DFT results

[PBEsol] Pd8Zn2P (palladium zinc phosphide) (P4/mmm), neutral missing P atom (V_P), 44-atom supercell, elemental reference states: E_f = 3.80 eV
[r2SCAN] Al3NAsSb (Cm), neutral missing Al atom (V_Al) (site 1 of 6), cell size N_atoms = 36: density of electronic states g(E) within roughly 0.4 eV on either side of the Fermi level = 0.160 states/eV per atom
[SevenNet-0 (machine-learned potential)] NaO2Cl (C2/c): ΔHf = -0.72 eV/atom; vs experiment: formation enthalpy = -72.65 kcal/mol (298 K)
[M11-L] orthorhombic platinum silicide (Pnma), Ag dopant on a Pt site (Ag_Pt), sublattice concentration 1/16: density of electronic states g(E) within roughly 0.4 eV on either side of the Fermi level = 0.255 states/eV per atom
[TASK] CaCuP2 (calcium copper phosphide), (100)-oriented film, roughly 10 angstroms thick, using the ordered phase's crystallographic axes: WF = 3.23 eV
[LDA] Zr2TiSi2 (zirconium titanium silicide) (P4/mbm), (100) surface plane, 6.8 Å thick layer (remark: doubtful: it includes the strain energy of another functional's geometry): E_surf = 2.67 J/m2
[r2SCAN] Rh2CuGe (Fm-3m), Fe substituting for Rh, 1 in 16 (remark: doubtful): density of electronic states g(E) within roughly 0.4 eV on either side of the Fermi level = 0.395 states/eV per atom
[PET-OMat-S (machine-learned potential)] CdZn4Se2Te3 (R3m): ΔHf = -0.52 eV/atom